We ran LDA+U on tetragonal Ba₂Mn₂OSe₂F₂ (space group I4/mmm, No. 139) (FM state) and found that its max. atomic spin moment ms is 4.503 μ_B.

We ran GGA-PBEsol on polar orthorhombic hafnium(IV) oxide (space group Pca2₁, No. 29) (uniaxial strain ∥ [100]: +2.4%, transverse dimensions constant) and found that its nearest-neighbor distance averaged over all atoms is 2.062 Å, its shortest O–X distance (X in the first shell) is 2.034 Å and its d_max from O to its first coordination shell is 2.300 Å.

When orthorhombic HfTa₂W₂C₅ (space group Imm2, No. 44) is calculated with SevenNet-l3i5 (machine-learned potential), the enthalpy of formation is -0.40 eV/atom.

We ran PET-OMat-S (machine-learned potential) on orthorhombic TiSi (titanium monosilicide) (space group Cmmm, No. 65) (at 7.5 GPa) (remark: without LO-TO splitting) and found that its ω_max(Γ) is 393 cm⁻¹.